NpAg3Li2S6 (space group C2/m, No. 12)
functional: r²SCAN
density of states at the Fermi level with spin-orbit coupling: 0.39 per eV per atom

Ga3O3N (space group P-6, No. 174)
functional: r²SCAN
in-plane (ab) electron effective mass: 0.27 mₑ
effective mass of electrons along the crystallographic c axis: 0.25 mₑ